Computed values

crystal	space group	case	functional	remark	isotropic ²⁹Si hyperfine coupling a [MHz]	axial ²⁹Si hyperfine coupling b (A∥ = a + 2b) [MHz]
Si	-	substitutional platinum complexed with an interstitial lithium atom, charge -1, spin 1, about Cs symmetry, nucleus: Si with 4 Si at 2.36 Å, 5.96 Å from the atom with the most spin, mean of 4 alike	DD-PBE0 on HSE06 geometries	the ground state is unsure; sensitive to the k-mesh; the isotropic part lacks core polarization	-18.2	-1.78
β-Si<sub>3</sub>N<sub>4</sub>	P6<sub>3</sub>/m, #176	substitutional germanium impurity at the silicon site complexed with a substitutional magnesium impurity at the silicon site, charge -1, spin 1/2, about Cs symmetry, nucleus: Si with 4 N at 1.72 to 1.74 Å, 3.41 Å from the atom with the most spin, mean of 2 alike	r2SCAN on HSE06 geometries	the isotropic part lacks core polarization	4.23	-0.43
4H-SiC	-	interstitial rhodium atom, 4H polytype, charge 0, spin 1/2, about C1 symmetry, nucleus: Si with 4 C at 1.78 to 1.89 Å, 5.3 Å from the atom with the most spin	PBEsol on HSE06 geometries	the isotropic part lacks core polarization	-16.7	-2.53
zinc-blende Si<sub>0.5</sub>Ge<sub>0.5</sub>	F-43m, #216	substitutional mercury impurity at the silicon site, an ordered alloy, charge +1, spin 3/2, about Td symmetry, nucleus: Si with 4 Ge at 2.40 Å, 6.8 Å from the atom with the most spin, mean of 12 alike, the lower in isotropic coupling's size of 2 such	r2SCAN on HSE06 geometries	the ground state is unsure; probably depends on the cell's size; sensitive to the k-mesh; the isotropic part lacks core polarization	0.11	-0.14
sinoite (Si<sub>2</sub>N<sub>2</sub>O)	-	substitutional bismuth impurity at the silicon site, charge -2, spin 1/2, about C1 symmetry, nucleus: Si with 1 O at 1.63 Å and 3 N at 1.64 to 1.79 Å, 2.95 Å from the atom with the most spin	DD-PBE0 on HSE06 geometries	this charge is never the stable one; the isotropic part lacks core polarization	3.94	0.22
low quartz (SiO<sub>2</sub>)	-	substitutional gallium impurity at the silicon site complexed with a substitutional tin impurity at the silicon site, charge 0, spin 1/2, about C1 symmetry, nucleus: Si with 4 O at 1.59 to 1.62 Å, 3.34 Å from the atom with the most spin	PBEsol on HSE06 geometries	the isotropic part lacks core polarization	3.04	-0.31
zircon-type HfSiO<sub>4</sub>	-	substitutional aluminum impurity at the silicon site complexed with a substitutional nitrogen impurity at the oxygen site, charge +1, spin 1/2, about C1 symmetry, nucleus: Si with 4 O at 1.60 to 1.75 Å, 2.55 Å from the atom with the most spin	HSE06	this charge is never the stable one; the isotropic part lacks core polarization	-25.1	-3.16